Simulation summary

When a Ga atom (in C4H10GaO3; bonded to 2 C, and to 2 O of the surface) of the adsorbed product of the step O-GaEt2* + O3 → O-GaEt(CH2CH2-OOOH)* (earlier: GaEt3 binds at O-H and loses Et as C2H6) on hydroxylated (010) face of beta-Ga2O3 bearing 5.8 terminal and 5.8 bridging OH groups per square nanometer (adsorption density 0.73 nm⁻²) is calculated with r²SCAN ΔSCF on r²SCAN+rVV10 geometries (remark: its lab check passed, but had no case like this; the product may have lower forms), the Ga 2p3/2 core-level shift with respect to the substrate line is -0.45 eV, the initial-state Ga 2p3/2 chemical shift referenced to the substrate signal is -0.14 eV and the Ga 2p3/2 final-state shift vs. the substrate line is -0.31 eV. When an Al vacancy near the interface of pseudomorphic Al0.5Ga0.5N on GaN(0001) (3.5 Å into the Al0.5Ga0.5N from interface 2, the N face, (000-1), of GaN against Al0.5Ga0.5N, at a site bonded to 4 N) is calculated with HSE06 hybrid DFT (remark: one site in one model), the net spin magnetic moment in charge state -2 is 1 Bohr magnetons, the shortest N···N separation across the vacancy, charge state -2 is 3.45 Å and the largest Hirshfeld atomic magnetic moment, on N, in charge state -2 is 0.73 Bohr magnetons. We ran HSE06 hybrid DFT on N_O + F near the interface of amorphous SiO2 on amorphous InGaZnO4 (distance from interface 1 into the amorphous InGaZnO4: 1.3 Å) (remark: one site in one model; its depth differs with its charge; this method missed its lab check) and found that its isotropic 14N hyperfine parameter at the most spin-polarized atom in charge state +3 is 16.8 MHz. We ran RPBE//r²SCAN+rVV10 on the etch step *RuO2 + *Cl → RuO2Cl(g) (the Ru is an adatom, and takes Cl from the terrace) on Ru(10-10) with its terrace covered by 1.1 Cl per nm² (0.92 nm^2 surface supercell) (remark: not checked against measurements; its electronic state is in doubt; r2SCAN+rVV10's magnetism here may be an artefact) and found that its energy barrier is 0.50 eV and its E_TS − E_products(ads) is -0.02 eV. When Be-doped 4H-SiC (P6₃mc, 3.0×10²¹ cm⁻³, 6.25% of Si sites substituted) (dopants: neutral and periodic, site: hexagonal, neighbors: 4 C, lattice: undoped r2SCAN, site symmetry: 3m, SOC: off) is calculated with LAK on r²SCAN geometries (remark: not checked against measurements; another form is close in energy, and other methods may prefer it; its carriers are neither clearly free nor bound; the valence band edge is ill-defined), the computed average minority-spin in-gap impurity band energy relative to the VBM is 0.26 eV, the computed E_min − E_V for the minority-spin impurity band in the band gap is -0.32 eV, the computed E_top − E_VBM of the minority-spin in-gap impurity band is 0.68 eV, the minority-spin (↓) in-gap IB filling is 6 %, the fraction of the minority-spin in-gap impurity band localized on Be is 10 % and the fraction of the minority-spin in-gap impurity band localized on the nearest neighbors of Be is 60 %. When an In atom (neighbours O at 2.11, 2.16, 2.18, 2.18 and 2.37 Å; H at 1.83 Å; nearest metal Zn at 3.09 Å; 1.83 Å from the defect) at interstitial H (charge -1; as H on metal; nearest metals In at 1.8 Å, Ga at 2.2 Å, Zn at 2.6 Å, Zn at 2.7 Å and Ga at 2.9 Å) in amorphous In-Ga-Zn-O (In:Ga:Zn = 5:1:6) is calculated with HSE06 ΔSCF on r²SCAN geometries (remark: not checked against measurements; a learned potential made the glass; usually not the lowest form at this charge; without the cell's charged background, about 0.2 eV higher per unit of positive charge), the In 3d binding energy relative to the average for indium in the defect-free film is -0.17 eV. We ran HSE06 hybrid DFT on Hf-site Mg adjacent to H at an interstitial site in polar orthorhombic hafnium dioxide [Pca21, orthorhombic] (charge 0, spin 1/2, about C1 symmetry, nucleus: O with 3 Hf at 2.02 to 2.21 Å, 2.6 Å from the atom with the most spin) (remark: this charge is never the stable one; the electron may be partly the host's own) and found that its PAW-sphere p spin population of the atom is 0.059 electrons. We ran r²SCAN on r²SCAN+rVV10 geometries on 2H-stacked MoTe2 (P63/mmc) in which selenium substitutes for 2.08% of the tellurium atoms (impurity density 5.4×10²⁰ cm⁻³) (bulk layered structure, periodically repeated neutral impurities, r2SCAN+rVV10 lattice of the pure host, spin-orbit coupling not included) (remark: the same calculation in HSE06 missed its lab check) and found that its computed dopant-induced band-gap change ΔE_g between host-derived band edges is 0.001 eV. We ran harmonic transition-state theory on r²SCAN+rVV10//rev-vdW-DF2 on the reaction AlH3(N(CH3)3)* → AlH3* + N(CH3)3* on Al/Rh-terminated RhAl(110) precovered with 5.9 Cl per nm² (cell cross-section 1.01 nm^2) (remark: the same calculation in rev-vdW-DF2 missed its lab check on clean surfaces' barriers; the layer rearranges into a higher form than its reference, and a lower one may exist; the barrier may be too high, as the path starts above the reactants' lowest state; only an estimate, as no saddle converged; may be too fast, as any rise to the separated fragments isn't counted) and found that its lg(k_fwd/s⁻¹) at 200 °C is 1.5, its lg(k_fwd/s⁻¹) at 300 °C is 3.7 and its lg(k_fwd/s⁻¹) at 400 °C is 5.2. When the reaction CH3C(CH2)CH2* → tmm* + H* on Al-terminated NiAl(100) (tmm: trimethylenemethane) is calculated with harmonic transition-state theory on r²SCAN+rVV10//rev-vdW-DF2 (remark: the same calculation in rev-vdW-DF2 missed its lab check on barriers), the lg(k_fwd/s⁻¹) at 200 °C is 5.3, the lg(k_fwd/s⁻¹) at 300 °C is 6.7, the lg(k_fwd/s⁻¹) at 400 °C is 7.6 and the log10 of the backward rate constant in site⁻¹ s⁻¹ at 300 °C and unit coverages is -0.9. We ran harmonic transition-state theory on rev-vdW-DF2 on the MoF6* → MoF5* + F* step on Si-terminated t-MoSi2(112) at a CH3 precoverage of 6.5 nm⁻² (cell cross-section 1.24 nm^2) (remark: this method missed its lab check on clean surfaces' barriers; the surface itself rearranges; the layer rearranges into a higher form than its reference, and a lower one may exist; the layer has a lower arrangement that the search missed; the saddle has no imaginary mode on a rigid slab; may include a further rebuilding of the surface; the saddle is mainly another motion than the bond's breaking; may be too fast, as any rise to the separated fragments isn't counted) and found that its lg(k_fwd/s⁻¹) at 200 °C is 5.6, its lg(k_fwd/s⁻¹) at 300 °C is 6.8 and its lg(k_fwd/s⁻¹) at 400 °C is 7.6. We ran PBEsol ΔSCF on HSE06 geometries on a C atom (bonded to 4 Si at 1.89 to 1.90 Å; 3.2 Å from the defect's centre; 3.2 Å into the 4H-SiC from the interface at the C face (000-1) of 4H-SiC) at interstitial H (charge +1; 2.3 Å into the 4H-SiC from the interface at the C face (000-1) of 4H-SiC) in a stack of SiO2 (nitrided) on SiC (4H polytype, polar planes) (remark: atoms' shifts narrowly missed their lab check; one small model of the interface) and found that its C 1s chemical shift relative to the same atom in the absence of the defect is 0.24 eV, its initial-state contribution to the C 1s core-level shift relative to the same atom without the defect is 0.27 eV and its final-state contribution to the C 1s core-level shift relative to the same atom without the defect is -0.03 eV. We ran r²SCAN+rVV10 on the band of the umbrella of CH3 bonded to C (mixed with the wag of CH2 bonded to C and O; 3 modes per cell) at the reacting site after the step O-H* + Si(OEt)4 → O-Si(OEt)3* + EtOH on amorphous InGaZnO4 with 6.9 OH per nm² (1.2 nm² cell) (remark: one small patch, and a learned potential made the glass; the product may have lower forms) and found that its contribution of the assigned motion to the band is 66 %. We ran ωB97M-V//ωB97X-D3(BJ) on the gas-phase dissociation NbCl5(NMe3)⁺ (in loosely held pieces) → NbCl4(NMe3)⁺ + Cl (remark: not checked against measurements) and found that its E_diss at 0 K is 1.63 eV. We ran LAK on r²SCAN geometries on an O atom (bonded to 4 Zn; 3.02 Å from the defect) at interstitial H (charge -1; as H on metal; nearest metals Ga at 1.6 Å, Zn at 1.7 Å, Zn at 2.8 Å, Ga at 3.1 Å and Zn at 3.4 Å) in amorphous GaZnO_x (Ga/Zn = 1/2) (remark: such values missed their lab check; a learned potential made the glass; usually not the lowest form at this charge; includes a lasting rearrangement of the glass; the sign means little, as η is near 1) and found that its ¹⁷O QCC (C_Q) is -1.78 MHz. We ran r2SCAN meta-GGA on Al substitution for Si at the (111) TB in MnP-type NiSi (solute on the most highly compressed Si site, 1.14 nm² of boundary per solute atom) (remark: not checked against measurements) and found that its E_seg relative to a substitutional site in bulk NiSi (negative if bound) is 0.11 eV. When one N2 molecule in Si-rich a-SiN:H with 13 at.% H (Si52N56H16 model) (deepest energy well in a single cell, centered 2.36 Å from the closest atom of the undisturbed matrix, with a closest contact of 2.46 Å between N and H) is calculated with rev-vdW-DF2 on r²SCAN+rVV10 geometries (remark: not checked against measurements; the glass is a bond-switching model; for the intact gas, which may also react with the glass), the dissolution energy (referenced to the free gas, negative if favorable) is -0.14 eV. We ran ωB97M-V/SMD//B3LYP-D4 on the aqueous-phase reaction of H2O with Si(SiH3)F2-SiH3 (Si cluster model) that breaks the Si-Si bond (associative mechanism, in pure water, 2 extra water molecules treated explicitly) (remark: this method missed its lab check) and found that its Gibbs free energy of the reactant complex relative to the separated reactants at 25 °C is 20.0 kJ mol⁻¹, its Gibbs free energy of the first transition state (Si-O bond formation and H transfer) relative to the separated reactants at 25 °C is 64.0 kJ mol⁻¹, its G(adduct intermediate) − G(separated reactants) at 25 °C is 35.6 kJ mol⁻¹, its Gibbs free energy of TS2 (Si–Si cleavage with 2 H transfers) relative to the separated reactants at 25 °C is 92.5 kJ mol⁻¹ and its Gibbs free energy of the product complex relative to the separated reactants at 25 °C is -105.5 kJ mol⁻¹. When a Zn atom (bonded to 5 O; 2.65 Å from the defect) at interstitial H (charge +1; as a hydroxyl; nearest metals Zn at 2.4 Å, Zn at 2.4 Å, Zn at 2.5 Å, Zn at 2.7 Å and In at 2.7 Å) in amorphous In-Ga-Zn oxide (In:Ga:Zn = 1:1:4) is calculated with HSE06 on r²SCAN geometries (remark: such values missed their lab check; a learned potential made the glass; the sign means little, as η is near 1), the ⁶⁷Zn quadrupole coupling constant (C_Q) is -9.0 MHz. When a vacancy of Y in cubic Y2O3 [Ia-3] (on the Y site with 6 O neighbours at a mean 2.28 Å, net spin 1 μB at charge -2 and 0 μB at charge -3) is calculated with HISS (remark: one charge is never the lowest (negative U); such values missed their lab check), the 0 K emission peak width (FWHM) for capture of a CBM electron by the -2 charge state is 0.58 eV. When the gas-phase dissociative ionization e⁻ + Mg(SiMe3)Cl → Mg(SiMe3) + Cl⁺ + 2 e⁻ is calculated with CCSD(T)//ωB97X-D3(BJ) (remark: not checked against measurements), the reaction threshold energy from thermochemistry at 0 K is 17.81 eV. We ran PBE0-D3(BJ)/SMD//B3LYP-D4 on breaking of the Si–O bond in the SiO2 model compound Si(OSiH3)2F-OSiH3 by ethanoic acid under aqueous conditions (with 3 extra explicit water molecules and 1 M etchant, via an associative route) (remark: this method missed its lab check) and found that its Gibbs free energy of the reactant complex relative to the separated reactants at 25 °C is 26.6 kJ mol⁻¹, its ΔG‡(TS1) vs. separated reactants (Si–O formation, 25 °C) is 65.4 kJ mol⁻¹, its G(adduct intermediate) − G(separated reactants) at 25 °C is 60.5 kJ mol⁻¹, its free energy of the second transition state (Si–O bond breaking and hydrogen transfer) with respect to the isolated reactants at 25 °C is 85.0 kJ mol⁻¹ and its Gibbs free energy of the product complex relative to the separated reactants at 25 °C is 64.9 kJ mol⁻¹. We ran DFT (PBEsol) on a single Al adatom on bare monoclinic ZrO2(-111) (remark: the same calculation in r2SCAN+rVV10 missed its lab check on metal adatoms) and found that its ΔE_ads from the free atom (negative = exothermic) is -2.599 eV. We ran harmonic transition-state theory on rev-vdW-DF2 on the reaction Al(Me-amd)I* → AlI* + Me-amd* on Al-terminated Ni2Al3(10-11) (Me-amd: N,N'-dimethylacetamidinate) (remark: this method missed its lab check on barriers) and found that its lg(k_fwd/s⁻¹) at 200 °C is 5.8, its lg(k_fwd/s⁻¹) at 300 °C is 7.3, its lg(k_fwd/s⁻¹) at 400 °C is 8.3 and its log10 of the backward rate constant in site⁻¹ s⁻¹ at 300 °C and unit coverages is 6.1.